## rhombohedral Ag₃NSeO₃ (R3c), XPS O 1s signal, reference: IrO2, in space group 136
DFT (r2SCAN) results
core-level-to-VBM binding energy difference: 530.22 eV
ΔBE: 0.22 eV
initial-state core-level shift: -1.02 eV
BE shift due to core-hole screening: 1.24 eV

## Tl3TaS4 (I-43m), holes
HSE06 + SOC results
absolute Seebeck coefficient S(T = 900 K) at doping level N = 1e+18 cm⁻³: 798 μV/K
absolute Seebeck coefficient S(T = 900 K) at doping level N = 1e+19 cm⁻³: 600 μV/K
absolute Seebeck coefficient S(T = 900 K) at doping level N = 1e+20 cm⁻³: 402 μV/K
absolute Seebeck coefficient S(T = 900 K) at doping level N = 1e+21 cm⁻³: 206 μV/K

## PrCrO3 (Pnma), at 300 K
r²SCAN+U results
phonon frequency at 50% of cumulative κ_lat (grain size 100 nm): 74 cm⁻¹
phonon frequency at 90% of cumulative κ_lat (grain size 100 nm): 305 cm⁻¹

## Mn2ZrS4 (P4122), at 300 K
DFT (r2SCAN) results
grain-interior phonon thermal conductivity parallel to a at 100 nm grain size: 1.6 W/m-K
b-axis κph within one 100 nm crystallite: 1.6 W/m-K
c-axis lattice thermal conductivity of a single 100 nm grain: 1.8 W/m-K

## tetragonal Ca₃Cu₂O₄Br₂ (I4/mmm)
r²SCAN+rVV10 and HSE06 results
maximum polar LO phonon wavenumber: 685 cm⁻¹

## rock-salt BaTe (Fm-3m)
HSE06 + SOC results
intrinsic carrier conc. (T = 900 K): 2.9e+14 per cm³

## triclinic Y₃AgO₆ (P-1)
r²SCAN + SOC results
remark: The undoped crystal's own electrons and holes change the coefficient by 10 μV/K or more up to 10¹⁸ per cm³ at 900 K, and the second set's often at heavier doping and lower temperature too. Those values hang on the gap, and on giving electrons and holes the same relaxation time. r2SCAN usually makes a gap too narrow. HSE06 gives these bands a gap of 2.47 eV
largest principal value of the undoped σ/τ tensor at 900 K: 0.0042 ×10¹⁸ per Ω m s
σ/τ (no doping, second principal direction, T = 900 K): 0.0010 ×10¹⁸ per Ω m s
electrical conductivity divided by relaxation time (undoped, third-best conducting axis, 900 K): 0.00063 ×10¹⁸ per Ω m s

## orthorhombic Ba₂YInSe₅ (Cmc2₁), hole transport
r²SCAN + SOC results
peak τ-scaled power factor σS²/τ at 300 K: 4.7 ×10¹⁰ W/(m K² s)
peak τ-scaled power factor σS²/τ at 600 K: 12 ×10¹⁰ W/(m K² s)
peak τ-scaled power factor σS²/τ at 900 K: 17 ×10¹⁰ W/(m K² s)

## Pt5ZnAs (P4/mmm)
DFT (r2SCAN) results
pressure dependence ∂νi/∂P of the highest-frequency vibration: 3.1 cm-1/GPa
mode Grüneisen parameter γ of the highest optical phonon: 2.88
K: 213 GPa

## orthorhombic hafnium trisulphide (Cmcm), hole transport
HSE06 + SOC results
peak τ-scaled power factor σS²/τ at 300 K: 9.4 ×10¹⁰ W/(m K² s)
peak τ-scaled power factor σS²/τ at 600 K: 29 ×10¹⁰ W/(m K² s)
peak τ-scaled power factor σS²/τ at 900 K: 47 ×10¹⁰ W/(m K² s)

## monoclinic Ca₂TeO₅ (C2/c), hole transport
HSE06 + SOC results
absolute Seebeck coefficient S(T = 600 K) at doping level N = 1e+18 cm⁻³: 700 μV/K
absolute Seebeck coefficient S(T = 600 K) at doping level N = 1e+19 cm⁻³: 502 μV/K
absolute Seebeck coefficient S(T = 600 K) at doping level N = 1e+20 cm⁻³: 307 μV/K
absolute Seebeck coefficient S(T = 600 K) at doping level N = 1e+21 cm⁻³: 138 μV/K

## trigonal InGeS₃ (P-31m), absolute temperature 300 K
r²SCAN+rVV10 results
median phonon group velocity (heat-carrying modes, κ_max direction): 2.6 km/s
median heat-carrier lifetime in the most thermally conductive direction: 16 ps